Calculated properties

formula; symmetry; theory; remark; net magnetization [μ_B/atom]
intermetallic Sc5Pb3; #193; r²SCAN+rVV10; the magnetic order is undecided; 0.0
ScGeTe3; #148; r²SCANh; -; 0.0
strontium hafnium nitride (SrHfN2); #129; r²SCAN; -; 0.0
Cd2ZnSe2S; #36; HSE06+D3; -; 0.0
Lu6Ge4O17; #13; HSE06; -; 0.0
InNb3O9; C2/c; r²SCAN; -; 0.0
magnesium zirconium nitride (MgZrN2); #166; r²SCAN; -; 0.0
intermetallic Li3Rh2Bi2; #160; r²SCAN; -; 0.0